DFT results

GGA-PBEsol gives the band of the antisymmetric deformation of CH3 bonded to Si (6 modes per cell) at the reacting site after the step SiMe3(NMe2) → SiMe3* + NMe2* on bare α-quartz SiO2(0001), closed by siloxane bridges (1.4 nm² cell) (remark: not checked against measurements; the product may have lower forms; rough, from few k-points) an in-plane IR intensity per cell (x + y) of 5.5 km/mol. r2SCAN on PBEsol geometries predicts that random substitution of aluminum by hafnium in CuAl2 [No. 140] (11.9 per 100 lattice sites, or 18% of the Al sites) has an approximate relative contribution of copper to the PDOS at E_F of 38 %, an approximate relative contribution of aluminum to the PDOS at E_F of 21 % and an approximate relative contribution of hafnium to the PDOS at E_F of 42 %. HSE gives C on O's site next to Ta on Zr's site in monoclinic ZrO2 [P21/c] (charge 0, spin 1/2, on the O site with 4 Zr at a mean 2.21 Å, about C1 symmetry, nucleus: O with 3 Zr at 2.15 to 2.30 Å and 1 Ta at 2.28 Å, 2.63 Å from the atom with the most spin) (remark: this charge is never the stable one) a p-orbital spin population in the atom's PAW sphere of 0.022 electrons. RPBE//r2SCAN+rVV10 predicts that the ligand transfer F* + PCl3 → Cl* + PFCl2, which hands Cl to a top Zn atom (originally bonded to 4 F and 1 O) on fluorinated (10-10)-oriented wurtzite ZnO, fluorine areal density 11.9×10¹⁴ cm⁻² (1.34 nm² cell) (remark: r2SCAN+rVV10 missed its lab check on barriers; a higher saddle may lie on the way; the barrier may be largely the molecule's release from another site; the product has a lower form; the surface is metastable, as it has a lower form) has an overall activation barrier including product desorption (maximum energy increase from any state to a subsequent one) of 1.29 eV. (RPA+rSE)@PBEsol//r2SCAN+rVV10 gives the reaction HF(g) → HF(surface, split or whole) on initially bare α-MoO3(010) slab carrying 5.4 adsorbed HF per nm² (1.29 nm² cell) (remark: not checked against measurements; a rebuilt layer, which a real surface needn't reach; rSE may overbind here; the slab may be too thin) a mean energy of reaction for building up this coverage from zero of -0.59 eV. DD-r2SCAN predicts that an Y_Al-Mg_Al pair in AlN (in its lowest form at each charge) (remark: not checked against measurements) has an acceptor ionization energy (0/−1) of 1.50 eV, a shift per unit pressure of the (0/-1) defect level measured from the valence band edge, E_T − E_V of 6 meV/GPa and a pressure coefficient of the energy separation from the (0/-1) level up to the CBM of 38 meV/GPa. r2SCAN+rVV10 gives a free-standing (001) slab of monoclinic (P21/c) HfO2 with 6 cation layers (2×1 cell, bare, doped with 2 Dy for Hf and 1 O vacancy per 53 Å² cell, dopants in the middle layers) (remark: not checked against measurements) a solution energy per dysprosium atom from bixbyite Dy2O3, releasing monoclinic HfO2 of 0.826 eV per Dy and an absolute change on doping in the vacuum-level difference between the two faces of 0.48 eV. r2SCAN on HSE06 geometries predicts that Ti_La in hexagonal La2O3 (charge 0, spin 1/2, about Cs symmetry, nucleus: O with 1 Ti at 2.03 Å and 3 La at 2.45 to 2.51 Å, 2.03 Å from the atom with the most spin) (remark: in a test radical the isotropic part was over 25% off the all-electron value) has a ¹⁷O hyperfine coupling (A_xx + A_yy + A_zz)/3 of -2.25 MHz and a uniaxial hyperfine constant b of the oxygen-17 nucleus (A∥ = a + 2b) of -4.51 MHz. r²SCAN predicts that F_i in Nb2N [No. 162] (another low site, F next to 6 Nb and 8 N, 2.18 Å from the nearest ideal Nb site) has a q_Bader(F) of -0.90 e and a Bader atomic volume of fluorine of 8.9 Å3. r2SCAN+rVV10 gives SiF4 adsorbed on fluorinated bixbyite Y2O3(111) with 3.1 bridging F per nm² (coverage 0.52 per nm², intact) a net charge of the adsorbed species by Bader partitioning of -0.08 e and an adsorbate-induced shift of the vacuum level of 0.50 eV. r2SCAN+rVV10 with HSE06 band edges predicts that Ru_i in BiSbTe3 [No. 10] (an ordered alloy) (remark: an unsure finite-size correction; a lower state may be missing; this method missed its lab check on levels) has a zero-phonon line for electron capture in charge state -1 of 0.30 eV, a lattice relaxation energy for electron capture by the -1 charge state of 0.10 eV and an emission FWHM at 300 K for electron capture in charge state -1 of 0.17 eV. r2SCAN molecular dynamics gives the recoil ejection of Cl from the surface of (110)-oriented aluminum with 6.7 × 10¹⁴ chlorine atoms/cm² added to its bare surface (kick along the outward normal to the Cl atom, which has 1 Cl-Al bond to the surface and is outermost, 0.90 nm² cell at 0 K) (remark: not checked against measurements) an estimated outward translational energy of the desorbed Cl atom after a recoil of 4.793 eV of 0.01 eV and an estimated outward translational energy of the desorbed Cl atom after a recoil of 5.493 eV of 1.05 eV. r²SCAN gives Hf0.5Zr0.5O2:Sc (Pca2₁, 12.5% cation-site substitution, 3.12% of O sites vacant for charge balance) ((111) film at 0% biaxial strain, one quasi-random Hf14Zr14Sc4O62 cell, lowest unconstrained path found for polarization reversal in 32 formula units) (remark: not checked against measurements) a switching barrier E_b of 23.6 meV per formula unit. r²SCAN gives an O_i-Al_Si pair in 4H-SiC [No. 186] (in its lowest form at each charge) (remark: one charge would lose its carrier to a band; not checked against measurements) a (+1/0) CTL above the VBM of -0.07 eV, a shift per unit pressure of the (+1/0) defect level measured from the valence band edge, E_T − E_V of 3 meV/GPa and a pressure coefficient of the energy separation from the (+1/0) level up to the CBM of 0 meV/GPa. HSE06 on r2SCAN geometries gives a Zn atom (bonded to 5 O; 2.46 Å from the defect) at interstitial H (charge +1; as a hydroxyl; nearest metals Ga at 2.2 Å, Ga at 2.4 Å, Zn at 2.5 Å, In at 3.0 Å and In at 3.0 Å) in amorphous InGaZnO_x (In/Ga/Zn molar ratio 3/2/1) (remark: such values missed their lab check; a learned potential made the glass) a C_Q(⁶⁷Zn) of -11.4 MHz. ωB97X-D3(BJ) predicts that the transition state of the gas-phase protolysis Pt(MeCp)(CH3)3 + (CH3)2NNH2 → Pt(CH3N(CH3)NH)(MeCp)(CH3)2 + CH4 (singlet path) has an incipient H–C bond distance of 1.42 Å and a Mayer bond order (MBO) of the H–C bond being formed of 0.49. harmonic transition-state theory on RPBE//rev-vdW-DF2 predicts that the reaction RuH(PF3)2* → Ru(PF3)2* + H* on Al/Ru-terminated RuAl(110) (remark: a pose with a barely broken bond is lower; the saddle has no imaginary mode on a rigid slab) has a log10 of the reverse reaction rate per site in s⁻¹ at unit coverages and 300 °C of 9.8. DD-r2SCAN predicts that N_O in anatase (TiO2) (net spin 2 μB at charge +3 and 1 μB at charge +2, in a metastable form at charge +3) (remark: one charge is never the lowest (negative U); one vibration describes it poorly; such values missed their lab check) has a dimensionless Huang–Rhys coupling constant S for the defect relaxing in charge state +3 from its charge +2 geometry of 52, an accepting-mode phonon energy ħΩ for charge state +3, along the +3/+2 configuration coordinate of 26 meV, a dimensionless Huang–Rhys coupling constant S for the defect relaxing in charge state +2 from its charge +3 geometry of 50, an accepting-mode phonon energy ħΩ for charge state +2, along the +3/+2 configuration coordinate of 29 meV and an emission FWHM at 0 K for electron capture in charge state +3 of 0.49 eV. LAK on r2SCAN geometries predicts that MgZnO2:Ge (space group Pmc2₁) with Ge substituting 6.25% of Zn, [Ge_Zn] = 1.3×10²¹ cm⁻³ (ordered alloy, periodic array of neutral dopants, at the undoped r2SCAN lattice, site symmetry m, no spin-orbit coupling) (remark: not checked against measurements; another form is close in energy, and other methods may prefer it) has a computed centre of gravity of the lowest impurity band in the gap above the valence-band edge of 0.20 eV, a computed E_IB,bottom − E_V for the lowest impurity band in the gap of 0.10 eV, a computed E_top − E_VBM of the lowest in-gap impurity band of 0.25 eV, a filling of the lowest impurity band in the gap of 100 %, a localization on Ge of the lowest impurity band in the gap of 7 % and a share on Ge's neighbours of the lowest impurity band in the gap of 20 %. ωB97X-D3(BJ) gives gaseous RuH(hfac)(CO)2⁺ (doublet, cation of: dicarbonyl(hexafluoroacetylacetonato)hydridoruthenium) a centre-to-ligand Ru–H distance of 1.540 Å, a centre-to-ligand Ru–O distance of 1.988 Å, a centre-to-ligand Ru–C distance of 1.980 Å, a carbon–ruthenium–carbon angle of 98 °, an angle between the Ru–C and Ru–H bonds of 78 ° and a smallest angle between Ru–C and Ru–O bonds at the same Ru atom of 87 °. optB88-vdW//rev-vdW-DF2 gives the reaction Ir(MeCp)(chd)* → Ir(cyclo[CH2CHCHCHCHCH])(MeCp)* + H* on Ir(211) precovered with 5.5 H per nm² (1.82 nm² cell, chd: 1,3-cyclohexadiene) (remark: the same calculation in rev-vdW-DF2 missed its lab check on clean surfaces' barriers; an adsorbate's ring lies on the surface, and has nearly left its metal) a forward barrier E_a,fwd, referenced to the adsorbed reactant of 0.56 eV. r²SCAN gives an In atom (bonded to 5 O; to 6 O without the defect; 2.13 Å from the defect) at an O vacancy (charge +2; the missing O was bonded to 3 In; nearest metals In at 2.1 Å, In at 2.2 Å, In at 2.4 Å, Ga at 3.2 Å and In at 3.3 Å) in amorphous InGaZnO4 (remark: not checked against measurements; a learned potential made the glass; without the cell's charged background, about 0.2 eV higher per unit of positive charge; with the core hole its sign may differ) an initial-state chemical shift of the In 1s binding energy from its mean in the defect-free film of 0.37 eV and an In 1s binding energy shift in the initial-state approximation, relative to the same atom without the defect of 0.50 eV. RPBE//rev-vdW-DF2 predicts that TiCpCl3 adsorbed on Si/Ti-terminated C54-TiSi2(131) (axes a < b < c) (remark: the same calculation in rev-vdW-DF2 missed its lab check on binding energies; some starts fell apart, so it may be short-lived) has a ΔG_ads (harmonic approximation, 200 °C, 10 Pa) of 0.48 eV, a ΔG_ads (harmonic approximation, 300 °C, 10 Pa) of 0.77 eV and a ΔG_ads (harmonic approximation, 400 °C, 10 Pa) of 1.05 eV. HSE predicts that Mn_Te in paratellurite (TeO2) has a minimum Mn–O interatomic distance in charge state -1 of 1.85 Å, a distance of the Mn atom from the lattice site, charge -1 of 0.47 Å, a minimum Mn–O interatomic distance in charge state -2 of 2.01 Å and a distance of the Mn atom from the lattice site, charge -2 of 0.17 Å. HSE predicts that Rh_Hf in monoclinic HfO2 [No. 14] (charge +2, spin 3/2, about C1 symmetry, nucleus: O with 1 Rh at 2.13 Å and 3 Hf at 2.20 to 2.45 Å, 2.13 Å from the atom with the most spin) (remark: a lower, rearranged state exists) has a p-orbital spin population in the atom's PAW sphere of 0.055 electrons. optB86b-vdW on r2SCAN geometries predicts that Re diffusion via vacancies in PtAl2 [No. 225] (on Al's site, paired with a vacancy of Al) (remark: a structure wasn't relaxed in its final electronic state) has a magnetic moment of Re at the transition state of 0 μ_B. HSE06 ΔSCF on r2SCAN+rVV10 geometries gives a Si atom (bonded to 3 Cl and Si) of intact adsorbed Si2Cl6 on clean Ge(100)-p(2×2) surface with asymmetric dimers (coverage 0.78 per nm²) (remark: its lab check passed, but had no case like this; at best metastable, as a reacted form is lower) an E_B(Si 2p3/2) (adsorbate-free surface E_vac = 0, calibrated to one experimental line) of 106.78 eV. HSE06 on r2SCAN geometries predicts that an O atom (bonded to 2 In and 2 Zn; 2.94 Å from the defect) at interstitial H (charge +1; as a hydroxyl; nearest metals Zn at 2.3 Å, In at 2.6 Å, In at 2.7 Å, In at 2.8 Å and In at 3.0 Å) in amorphous InZnO_x (In/Zn = 2/1) (remark: such values missed their lab check; a learned potential made the glass) has an electric quadrupole coupling constant C_Q of the O-17 nucleus of -2.85 MHz. HSE06 on r2SCAN geometries predicts that an O atom (bonded to 3 Zn; to 1 Ga and 3 Zn without the defect; 1.56 Å from the defect) at interstitial H (charge +1; as a hydroxyl; nearest metals Zn at 2.4 Å, Zn at 2.5 Å, Zn at 2.5 Å, Zn at 2.6 Å and Zn at 2.8 Å) in amorphous Ga-Zn oxide (Ga:Zn = 1:5) (remark: such values missed their lab check; a learned potential made the glass; includes a lasting rearrangement of the glass) has an electric quadrupole coupling constant C_Q of the O-17 nucleus of 3.69 MHz. harmonic transition-state theory on optB88-vdW//rev-vdW-DF2 predicts that the reaction IrCl3* + H* → IrCl2* + HCl* on Si-terminated IrSi(011) (axes b < a < c) precovered with 12.7 H per nm² (1.57 nm² cell) (remark: the same calculation in rev-vdW-DF2 missed its lab check on clean surfaces' barriers; it may split as it lands; the layer rearranges into a higher form than its reference, and a lower one may exist; a lower path may have been missed; may be too fast, as any rise to the separated fragments isn't counted) has a 200 °C forward rate constant per site at unit coverages, log10(k/s⁻¹) of 2.8, a 300 °C forward rate constant per site at unit coverages, log10(k/s⁻¹) of 4.7 and a 400 °C forward rate constant per site at unit coverages, log10(k/s⁻¹) of 6.1. r2SCAN ΔSCF predicts that an O atom (neighbours Ga at 1.80 Å (which has 4 O), Ga at 1.86 Å (4 O), Zn at 2.05 Å (5 O); 3.01 Å from the defect) at an O vacancy (charge 0; the missing O was bonded to 1 In and 2 Ga; nearest metals Ga at 1.8 Å, In at 1.8 Å, Ga at 2.8 Å, Ga at 3.3 Å and Zn at 3.3 Å) in amorphous In-Ga-Zn oxide (In:Ga:Zn = 1:3:2) (remark: not checked against measurements; a learned potential made the glass) has an O 1s binding energy relative to the average for oxygen in the defect-free film of -0.82 eV. r²SCAN gives Al3Sc [No. 221] (L12 structure, under a constant hydrostatic pressure of 8 GPa, in tension along [100], other stresses relaxed, stress and strain counted from the hydrostatic state) a d(Al–Al) (most elongated Al–Al bond, tensile strain ε = 0%) of 2.817 Å, a d(Al–Al) (most elongated Al–Al bond, tensile strain ε = 1%) of 2.829 Å, a d(Al–Al) (most elongated Al–Al bond, tensile strain ε = 2.5%) of 2.847 Å, a d(Al–Al) (most elongated Al–Al bond, tensile strain ε = 5%) of 2.877 Å, a d(Al–Al) (most elongated Al–Al bond, tensile strain ε = 7.5%) of 2.908 Å and a d(Al–Al) (most elongated Al–Al bond, tensile strain ε = 10%) of 2.940 Å.